{"compound": "Cs2Hg3Sn2", "space_group": "P-43m", "method": "r2SCAN meta-GGA", "calculated density [g/cm3]": 6.22, "cohesive energy per atom [eV/atom]": 1.50, "N(EF) [per eV per atom]": 0.097}
{"compound": "ordered Sc0.5Ga0.5N", "space_group": "Pna2_1", "system": "nonmagnetic calculation", "method": "r2SCAN meta-GGA", "calculated density [g/cm3]": 4.64, "cohesive energy per atom [eV/atom]": 5.34}
{"compound": "Ag3InHfO5", "space_group": "P-31m", "method": "r2SCAN meta-GGA", "calculated density [g/cm3]": 7.73, "formation energy with respect to competing phases [meV atom⁻¹]": 23, "cohesive energy per atom [eV/atom]": 4.82}
{"compound": "HfRu2Se6", "space_group": "Pnnm", "method": "r2SCAN+rVV10", "calculated density [g/cm3]": 7.76, "cohesive energy per atom [eV/atom]": 4.61, "N(EF) [per eV per atom]": 0.034}
{"compound": "Ag2O6SbTa", "space_group": "R3", "method": "r2SCAN+rVV10", "calculated density [g/cm3]": 7.55, "formation energy with respect to competing phases [meV atom⁻¹]": 65, "cohesive energy per atom [eV/atom]": 5.13}
{"compound": "CuAuCrO5", "space_group": "Cmme", "method": "r2SCAN+U", "calculated density [g/cm3]": 5.67, "formation energy with respect to competing phases [meV atom⁻¹]": 36}
{"compound": "LaS6SbTi", "space_group": "Cmc2_1", "method": "r2SCAN+rVV10", "calculated density [g/cm3]": 4.03, "formation energy with respect to competing phases [meV atom⁻¹]": 133, "cohesive energy per atom [eV/atom]": 4.57}
{"compound": "CaO2Ti", "space_group": "R-3m", "method": "r2SCAN+U", "calculated density [g/cm3]": 4.16, "formation energy with respect to competing phases [meV atom⁻¹]": 116}
{"compound": "Mg5P2Si", "space_group": "C2/c", "method": "r2SCAN+rVV10", "calculated density [g/cm3]": 2.03, "formation energy with respect to competing phases [meV atom⁻¹]": 29, "cohesive energy per atom [eV/atom]": 3.18}
{"compound": "B3Ta4", "space_group": "Pmmm", "method": "r2SCAN meta-GGA", "calculated density [g/cm3]": 14.72, "formation energy with respect to competing phases [meV atom⁻¹]": 29, "cohesive energy per atom [eV/atom]": 7.95, "N(EF) [per eV per atom]": 0.20}
{"compound": "CdH7PrSc", "space_group": "C2/m", "system": "nonmagnetic calculation", "method": "r2SCAN+rVV10", "calculated density [g/cm3]": 5.07, "N(EF) [per eV per atom]": 0.032}
{"compound": "AlTiTaN4", "space_group": "C2/m", "method": "r2SCAN meta-GGA", "calculated density [g/cm3]": 6.78, "formation energy with respect to competing phases [meV atom⁻¹]": 83, "cohesive energy per atom [eV/atom]": 6.49}
{"compound": "GeSe6Y2Zr", "space_group": "Pnnm", "method": "r2SCAN+rVV10", "calculated density [g/cm3]": 5.68, "formation energy with respect to competing phases [meV atom⁻¹]": 64, "cohesive energy per atom [eV/atom]": 5.05}
{"compound": "Sr3Y2Sb4", "space_group": "P1", "method": "r2SCAN+rVV10", "calculated density [g/cm3]": 5.23, "formation energy with respect to competing phases [meV atom⁻¹]": 63, "cohesive energy per atom [eV/atom]": 4.11}
{"compound": "Mo2N4Zr", "space_group": "C2/c", "method": "r2SCAN meta-GGA", "calculated density [g/cm3]": 6.92, "formation energy with respect to competing phases [meV atom⁻¹]": 71, "cohesive energy per atom [eV/atom]": 6.06, "N(EF) [per eV per atom]": 0.36}
{"compound": "Ti2FeRu5B2", "space_group": "P4/mbm", "method": "r2SCAN meta-GGA", "calculated density [g/cm3]": 9.14, "formation energy with respect to competing phases [meV atom⁻¹]": -21, "cohesive energy per atom [eV/atom]": 6.33, "N(EF) [per eV per atom]": 0.48}